Calculated properties

crystal	symmetry	system	functional	remark	result	experimental value
Au2ZnSnTe4	I-42m	+1.12% shear strain between [110] and [001]	PBEsol+D3	-	electronic density of states at the Fermi level N(E_F) 0.212 states/eV per atom	-
BePr3PSe4	P-43m	-	DFT-PBEsol	-	electronic density of states at the Fermi level N(E_F) 3.029 states/eV per atom; electron spin polarization in an energy window around E_F 100 %; largest on-site spin moment 1.945 Bohr magnetons	-
CoPtPdZn	Pmm2	-1% biaxial strain in the (100) plane	DFT-PBEsol	-	electronic density of states at the Fermi level N(E_F) 0.971 states/eV per atom; average Fermi velocity 2.479 10⁵ m/s; electron spin polarization in an energy window around E_F -72.67 %; largest on-site spin moment 1.933 Bohr magnetons	-
ReTe2	R3m	-	rev-vdW-DF2	-	electronic density of states at the Fermi level N(E_F) 0.794 states/eV per atom; average Fermi velocity 2.556 10⁵ m/s	-
Sc2Zn2CP2	P-6m2	-	DFT-r2SCAN	-	electronic density of states at the Fermi level N(E_F) 0.141 states/eV per atom	-
NbMnCoIn	F-43m	on the lattice of NbMnCoAl	DFT-PBE	-	electronic density of states at the Fermi level N(E_F) 0.152 states/eV per atom; average Fermi velocity 1.788 10⁵ m/s	-
Ta2NbSi6	C222	-1.5% biaxial strain in the (001) plane	SCAN	-	electronic density of states at the Fermi level N(E_F) 0.349 states/eV per atom	-
Si2CGe	R3m	+3% uniaxial strain along [0001], other dimensions held	r²SCAN+rVV10	-	electronic density of states at the Fermi level N(E_F) 0.189 states/eV per atom; average Fermi velocity 7.222 10⁵ m/s; strain energy 12.17 meV atom⁻¹; uniaxial normal stress (compression negative) 8.216 GPa	-
TiAg	P4/nmm	-	vdW-DF2	-	electronic density of states at the Fermi level N(E_F) 0.585 states/eV per atom; average Fermi velocity 4.023 10⁵ m/s	-
PbSiCSn	P3m1	-	DFT-PBE	-	electronic density of states at the Fermi level N(E_F) 0.322 states/eV per atom	-
VN	P6_3mc	+1.5% biaxial strain in the (0001) plane	DFT-PBE	-	electronic density of states at the Fermi level N(E_F) 0.545 states/eV per atom; average Fermi velocity 2.296 10⁵ m/s; strain energy 4.037 meV atom⁻¹; average of the two in-plane principal stresses (tension taken as positive) 3.833 GPa	-
Pt	Fm-3m	-	optB86b-vdW	-	electronic density of states at the Fermi level N(E_F) 2.034 states/eV per atom; average Fermi velocity 3.959 10⁵ m/s; G_Hill 59.99 GPa; VRH Young's modulus 167.5 GPa; elastic modulus C11 329.8 GPa; elastic modulus C12 237.5 GPa	shear modulus = 59.7 GPa, Young's modulus = 171 GPa (face-centered cubic), C11 = 346.7 GPa (cubic, single crystal), C12 = 250.7 GPa (fcc, 298 K)
NiAg	R-3m	+2% biaxial strain in the (11-20) plane	DFT-r2SCAN	-	electronic density of states at the Fermi level N(E_F) 0.989 states/eV per atom; average Fermi velocity 3.410 10⁵ m/s	-
RhCo	P-6m2	+1.5% biaxial strain in the (11-20) plane, other dimensions held	DFT-PBEsol	-	electronic density of states at the Fermi level N(E_F) 1.103 states/eV per atom; average Fermi velocity 3.660 10⁵ m/s; electron spin polarization in an energy window around E_F -18.25 %; largest on-site spin moment 1.962 Bohr magnetons; strain energy 9.488 meV atom⁻¹; average of the two in-plane principal stresses (tension taken as positive) 8.159 GPa	-
YCd4PO4	P4/mmm	-	AM05	-	electronic density of states at the Fermi level N(E_F) 0.019 states/eV per atom	-
SnGe	R-3m	-	DFT (LDA)	-	electronic density of states at the Fermi level N(E_F) 0.189 states/eV per atom	-
NbCo2	P-3m1	on the lattice of VCo2	DFT-PBE	-	electronic density of states at the Fermi level N(E_F) 1.300 states/eV per atom; average Fermi velocity 2.865 10⁵ m/s; electron spin polarization in an energy window around E_F -31.40 %; largest on-site spin moment 1.154 Bohr magnetons	-
CaCu5	F-43m	on the lattice of CaAu5	DFT-PBE	doubtful: the k-mesh, or the interpolation on it, may be too coarse	electronic density of states at the Fermi level N(E_F) 0.490 states/eV per atom	-
TiSnSe4	P2/m	-	DFT (LDA)	-	electronic density of states at the Fermi level N(E_F) 0.334 states/eV per atom	-
Zr2Se3Te	-	sheet, on the lattice of W2Se3Te	DFT-PBE	-	electronic density of states at the Fermi level N(E_F) 0.591 states/eV per atom	-
Ti2Se3Te	P3m1	+1% biaxial strain in the (0001) plane	PBE+D3(BJ)	-	electronic density of states at the Fermi level N(E_F) 0.491 states/eV per atom; strain energy 1.388 meV atom⁻¹; average of the two in-plane principal stresses (tension taken as positive) 1.107 GPa	-
RuBN2	P-6m2	on the lattice of FeBN2	rVV10	-	electronic density of states at the Fermi level N(E_F) 0.190 states/eV per atom; average Fermi velocity 7.155 10⁵ m/s	-
dhcp Cu	-	-	DFT-r2SCAN	-	electronic density of states at the Fermi level N(E_F) 0.291 states/eV per atom; average Fermi velocity 10.23 10⁵ m/s	-
TaIrAl2	I-4m2	+2.4% uniaxial strain along [110]	DFT-PBEsol	-	electronic density of states at the Fermi level N(E_F) 0.576 states/eV per atom; average Fermi velocity 3.395 10⁵ m/s; strain energy 6.180 meV atom⁻¹; uniaxial normal stress (compression negative) 5.454 GPa	-